Calculated properties

* B on C's site with added H near the interface of SiO2 on 4H-SiC(11-20), 2.2 Å into the 4H-SiC from interface 1: HISS (remark: one site in one model; the same calculation in HSE06 missed its lab check) transition level above valence band of 4H-SiC (0/-1) 3.54 eV
* NiSi (No. 62), randomly distributed Ti_Ni substitutional defects, concentration 12% on the nickel sublattice, 6.2 per 100 sites overall, frozen ions, orientationally averaged: r2SCAN + Kubo-Greenwood on PBEsol geometries (remark: a cell changed shape, which a film might not allow) residual resistivity 174 μΩ cm, residual resistivity per defect concentration 28 μΩ cm per % of sites
* Q³ α-cristobalite SiO2(101) surface (4.9 SiOH nm⁻²), band of the rock of CH3 bonded to N (mixed with the rock of CH3 bonded to C; the lower in wavenumber of 2 such; 2 modes per cell) at the reacting site before the step O-Hf(NEtMe)(OH)2* + H2O → O-Hf(OH)3* + HNEtMe (earlier: Hf(NEtMe)4 binds at O-H and loses NEtMe as HNEtMe, then H2O replaces the grafted group's NEtMe with OH, releasing HNEtMe (twice)), slab model with a cell area of 1.6 nm²: rev-vdW-DF2 (remark: not checked against measurements) infrared intensity (per cell, field normal to the surface) 4.1 km/mol
* an extra Au atom in amorphous Ta36Si14N50, relaxed from the largest voids, mean over sites: PBEsol on r2SCAN geometries (remark: the same calculation in r2SCAN missed its lab check; a learned potential made the glass; the glass settled further at some sites; other atoms move most in some hops; an estimate, as the glass settled further at some sites; single hops understate the barrier to diffusion) solution energy at the easiest hop's saddle (against bulk Au) 2.37 eV
* thermal ALD of CuAl on Al/Cu-terminated η2-CuAl(001) (axes b < c < a) from Cu(P(CH3)3)(acac), then Al(CH3)3, doses: 10 Pa for 2 s then 100 Pa for 10 s, with 5 s purges, acac: acetylacetonate: a mean-field microkinetic model on r2SCAN+rVV10//rev-vdW-DF2 (worse than guessing on published processes) (remark: this model missed its lab check; growth from the precursor alone may be false; the model has no sink for the precursor's carbon, so any that stays limits growth; saturation is unsure, as dense layers rebuild the surface; no growth of CuAl, with solid Al2O3 favoured; that may be false, as this functional puts deposition too far uphill) net Al growth per cycle (100 °C) 0.00 atoms/nm², net Cu growth per cycle (100 °C) 0.00 atoms/nm², net Al growth per cycle (200 °C) 0.0060 atoms/nm², net Cu growth per cycle (200 °C) 0.013 atoms/nm²
* monoclinic HfO2, F–Lu complex (F_O–Lu_Hf), charge +1, spin 1/2, on the O site with 3 Hf at a mean 2.08 Å, about C1 symmetry, nucleus: Hf with 7 O at 2.04 to 2.26 Å, 3.51 Å from the atom with the most spin: r2SCAN on HSE06 geometries net spin on the atom (in its Voronoi cell) -0.004 electrons
* the reaction CF2C(O)CC(CF3)O* → CF3C(O)CC(CF)O* + F* on Rh(100): RPBE//rev-vdW-DF2 activation barrier from the adsorbed reactant 0.41 eV
* HF2⁻-induced Si–N bond scission at the Si(NH2)2-NH unit of the silicon nitride model ring Si(NH2)2NH(SiH2NH)3 in water, associative attack at 1 molar etchant, with 3 more water molecules included explicitly: r2SCAN-D4/SMD//B3LYP-D4 (remark: this method missed its lab check; probably overstates the barrier, as another protonated group would leave first; ωB97M-V's Si-N barriers are far below those from measured etch rates) Gibbs energy barrier at 25 °C (largest rise from the reactants or any minimum reached first) 53.4 kJ/mol, log10 of the Eyring rate per bond in s⁻¹ (25 °C, 1 mol/L of etchant) 3.4
* the gas-phase protolysis Mo(OH)Cl4 + H2O → Mo(OH)2Cl3 + HCl: transition-state theory with Eckart tunneling on PW6B95-D3(BJ)//ωB97X-D3(BJ) (remark: the same calculation in ωB97M-V missed its lab check on rates) log10 of the rate constant in cm³ molecule⁻¹ s⁻¹ (100 °C, high-pressure limit) -16.1, log10 of the rate constant in cm³ molecule⁻¹ s⁻¹ (200 °C, high-pressure limit) -15.6, log10 of the rate constant in cm³ molecule⁻¹ s⁻¹ (300 °C, high-pressure limit) -15.3, log10 of the rate constant in cm³ molecule⁻¹ s⁻¹ (400 °C, high-pressure limit) -15.0
* beta-Ga2O3, interstitial C (C_i), charge +1, spin 1/2, about C1 symmetry, nucleus: Ga with 3 O at 1.82 to 1.86 Å and 1 C at 1.89 Å, 1.89 Å from the atom with the most spin: PBEsol on HSE06 geometries (remark: this charge is never the stable one) net spin on the atom (in its Voronoi cell) 0.025 electrons
* amorphous 2:3:1 indium-gallium-zinc oxide, O atom (bonded to 3 In and 1 Zn; 2.62 Å from the defect) at an O vacancy (charge 0; the missing O was bonded to 3 In and 1 Ga; nearest metals In at 1.7 Å, In at 2.3 Å, Ga at 2.5 Å, Ga at 2.8 Å and In at 2.8 Å): r2SCAN meta-GGA (remark: such values missed their lab check; a learned potential made the glass) quadrupole coupling C_Q of ¹⁷O -2.60 MHz, field-gradient asymmetry η 0.32
* ZrB2 (P6/mmm), Li on Zr's site: RPBE on r2SCAN geometries (remark: not checked against measurements; may not be converged with the cell's size) solution energy (against bulk Li and bulk Zr) 2.90 eV
* a-Ga-Zn-O (cation ratio Ga:Zn = 1:1), Ga atom (neighbours O at 1.81, 1.82, 1.83 and 1.88 Å; nearest metal Zn at 3.12 Å; 2.46 Å from the defect) at interstitial H (charge +1; as a hydroxyl; nearest metals Zn at 2.5 Å, Ga at 2.5 Å, Ga at 2.5 Å, Ga at 2.6 Å and Zn at 2.8 Å): r2SCAN ΔSCF (remark: not checked against measurements; a learned potential made the glass; includes a lasting rearrangement of the glass; without the cell's charged background, about 0.2 eV higher per unit of positive charge) core-level Ga 2p binding-energy shift (relative to its element's mean in the defect-free film) 0.30 eV
* the reaction CH3N(CH3)CH2CHNCH3* → CH3N(CH3)CH2CHNCH2* + H* on Al-terminated NiAl(100): r2SCAN+rVV10//rev-vdW-DF2 (remark: the same calculation in rev-vdW-DF2 missed its lab check) activation barrier from the adsorbed reactant 0.71 eV, energy of the transition state relative to the gas-phase reactant -3.03 eV
* layered hexagonal AlN co-doped with 8.33 cat% Ca and 8.33 cat% Hf, held flat, wz (0001) in-plane lattice, ε_∥ = 0%, 1 SQS, Al40Ca4Hf4N48: r2SCAN+rVV10 mean Bader charge of Al 2.52 e, mean Bader charge of Ca 1.35 e, mean Bader charge of Hf 2.34 e, mean Bader charge of N -2.40 e
* 4H-SiC, Mg–F complex (Mg_Si–F_i), 4H polytype, charge 0, Cs symmetry, local vibrational mode: the highest of 6, mostly of atoms other than the defect's F and Mg: r2SCAN meta-GGA (remark: may lie within the host's longitudinal optical band) harmonic wavenumber 976 cm-1
* 4H-SiC (P63mc) with Zn on 2.78% of the C sites (1.3×10²¹ cm⁻³), periodic array of neutral dopants, site beside 4 Si (hexagonal), at the undoped r2SCAN lattice, site symmetry 3m, no spin-orbit coupling: HSE06 on r2SCAN geometries (remark: not checked against measurements; another form is close in energy, and other methods may prefer it) share of the conduction band edge on Zn 4.4 %, spin splitting of the conduction band edge (minority minus majority) 0.043 eV
* reaction Mo(N(CH3)2)3(NH)* → Mo(N(CH3)2)2(NH)* + N(CH3)2* on Mo/N-terminated β-Mo2N(001): harmonic transition-state theory on r2SCAN+rVV10//rev-vdW-DF2 (remark: the same calculation in rev-vdW-DF2 missed its lab check on barriers) log10 of the forward rate constant in s⁻¹ (200 °C) 4.0, log10 of the forward rate constant in s⁻¹ (300 °C) 5.7, log10 of the forward rate constant in s⁻¹ (400 °C) 7.0, log10 of the backward rate constant in s⁻¹ (300 °C, per site at unit coverages) 5.9
* isolated slab with 6 metal-atom layers built from bulk P21/c ZrO2 in the (-111) orientation, bare, 1 Y_Zr + 1 H_i per 44 Å² cell, dopants in the second cation layer: one-shot HSE06 on r2SCAN+rVV10 orbitals and geometries (remark: not checked against measurements; the k-mesh can miss a band edge) ionisation energy (face near the dopants) 7.53 eV, ionisation energy (far face) 7.45 eV, electron affinity (face near the dopants) 2.55 eV, electron affinity (far face) 2.47 eV, theoretical band gap (counting any surface states) 4.98 eV
* bare Ni(111) slab, Si atom (in SiH3; bonded to 3 H, and to 3 Ni of the surface) of the adsorbed product of the step SiH4 → SiH3* + H*, adsorbed at a surface density of 1.20 × 10¹⁴ per cm²: PBEsol ΔSCF on r2SCAN+rVV10 geometries (remark: its lab check passed, but had no case like this; the product may have lower forms) core-level Si 2p3/2 binding energy (from the Fermi level, calibrated to one measured line) 99.80 eV
* Ba-substituted polar orthorhombic HfO2 with Ba on 6.25% of cation sites and 3.12% of the O sites vacant to compensate it, film orientation (111), biaxial strain 0%, one Hf30Ba2O62 SQS, switching path: uniform, via Pbcm, oxygen through the cation planes: DFT (PBEsol) (remark: the same calculation in r2SCAN+rVV10 missed its lab check; real films switch at far lower fields) intrinsic coercive field from the path's steepest slope (forward) 20.1 MV/cm, intrinsic coercive field from the path's steepest slope (backward) 17.2 MV/cm
* β-Si3N4(0001) with NH2 and NH coverages of 6.0 and 6.0 nm⁻², band of the symmetric Si-Cl stretch of Cl bonded to Si (mixed with the skeletal bend at SiH bonded to two Cl and N; one mode per cell) at the reacting site after the step N-H* + SiHCl3 → N-SiHCl2* + HCl, slab model with a cell area of 1.5 nm²: DFT (PBEsol) (remark: not checked against measurements; the product may have lower forms; less sure, as it couples to atoms that were held; rough, from few k-points) infrared intensity (per cell, summed over both in-plane directions) 27 km/mol
* HSi(NMe2)3 on the clean Pd(111) surface, coverage 0.95 per nm², reacted: split into SiC6H18N3 (on Pd) and H (on Pd), 1 Si-H bond opened: rev-vdW-DF2 (remark: the same calculation in r2SCAN+rVV10 missed its lab check; other products may be lower) reactive adsorption energy from the gas (negative if exothermic) -2.74 eV
* wet-etch step cleaving the Ge-H bond of Ge(SiH3)3-H (SiGe cluster model) with OH⁻ and N(CH3)4⁺ in water, 1 M pre-complexed etchant, +3 explicit H2O, direct reaction, no adduct formed: PBE0-D3(BJ)/SMD//B3LYP-D4 (remark: this method missed its lab check; the change with temperature is unreliable; rough, as its top isn't a saddle; ωB97M-V's barriers for Ge and SiGe are far above those from measured etch rates) log10 of the Eyring rate per bond in s⁻¹ (80 °C, 1 mol/L of preassociated etchant) -6.5
* aqueous-phase silicon–nitrogen bond hydrolysis assisted by H3PO4 in silicon nitride modeled as the Si(OH)2F-NHSiH3 cluster, associative attack at 1 molar etchant, with 3 more water molecules included explicitly: PBE0-D3(BJ)/SMD//B3LYP-D4 (remark: this method missed its lab check) Gibbs energy of the reactant complex relative to the separated reactants (25 °C) 6.3 kJ/mol
* amorphous 5:1:6 indium-gallium-zinc oxide, O atom (neighbours In at 2.09 Å (which has 6 O), In at 2.12 Å (3 O), In at 2.17 Å (6 O); 3.52 Å from the defect) at an O vacancy with one H 2.7 Å away (charge -1; as H on metal; the missing O was bonded to 2 In and 2 Zn; the metals nearest to the vacant site are In at 1.7 Å, Zn at 1.9 Å, In at 2.0 Å, Zn at 2.7 Å and Ga at 3.6 Å): r2SCAN meta-GGA (remark: not checked against measurements; a learned potential made the glass; it may ionize in a larger cell; metals trap two of the electrons, and in HSE06 such forms are almost never as stable as charge +1; without the cell's charged background, about 0.2 eV higher per unit of positive charge; with the core hole its sign may differ) initial-state O 1s binding-energy shift (relative to its element's mean in the defect-free film) -0.98 eV, initial-state O 1s binding-energy shift (relative to the same atom without the defect) -0.45 eV
* amorphous 3:1:2 indium-gallium-zinc oxide, Zn atom (bonded to 4 O; 3.50 Å from the defect) at an O vacancy (charge 0; the missing O was bonded to 3 In; nearest metals In at 1.9 Å, In at 1.9 Å, In at 2.3 Å, Zn at 3.5 Å and Zn at 3.5 Å): HSE06 on r2SCAN geometries (remark: such values missed their lab check; a learned potential made the glass; the sign means little, as η is near 1) quadrupole coupling C_Q of ⁶⁷Zn 21.4 MHz
* a single Sn adatom at an A step (with a square microfacet) of Os(0001): transition-state theory on PBEsol with r2SCAN+rVV10's prefactor (remark: the same calculation in r2SCAN+rVV10 missed its lab check on barriers) rate per path of hopping along the step's foot (25 °C) 190 s⁻¹, rate per path of hopping along the step's foot (100 °C) 21000 s⁻¹, rate per path of hopping along the step's foot (250 °C) 4.7e+06 s⁻¹, rate per path of hopping along the step's foot (400 °C) 9.4e+07 s⁻¹
* SiCl3F* on Si-terminated HfSi(210) (cell axes b < c < a): optB88-vdW//rev-vdW-DF2 (remark: the same calculation in rev-vdW-DF2 missed its lab check) adsorption energy (negative if bound) -0.69 eV, formation energy (against HF(g), SiH4(g), HCl(g) and H2(g)) -4.46 eV
* reaction MoH2Cp2* → MoH2(Cp)* + (Cp)* on Si-terminated tetragonal MoSi2(112) precovered with 3.0 (Cp) per nm², periodic surface cell of 1.65 square nanometres: harmonic transition-state theory on RPBE//rev-vdW-DF2 (remark: the saddle has no imaginary mode on a rigid slab; the search may have missed a lower arrangement of the layer; a lower path may have been missed; DFT didn't follow the whole path; may be too fast, as any rise to the separated fragments isn't counted) log10 of the reaction probability per collision from the gas (300 °C, if the layer doesn't block it) -30.9
* amorphous Ga-Zn oxide (Ga:Zn = 5:1), O atom (bonded to 3 Ga at 1.86 to 2.09 Å), defect-free, quenched sample 8: LAK on r2SCAN geometries (remark: such values missed their lab check; a learned potential made the glass) quadrupole coupling C_Q of ¹⁷O 4.47 MHz
* otherwise H-terminated Si(001)-2×1, band of the antisymmetric C-H stretch of CH3 bonded to Si (2 modes per cell) at the reacting site after the step SiH3CH3(g) → SiH3* + CH3* (at the two atoms of one dimer (bare Si and bare Ge)), slab model with a cell area of 2.4 nm²: rev-vdW-DF2 (remark: the product may have lower forms) harmonic wavenumber (intensity-weighted mean) 3005 cm-1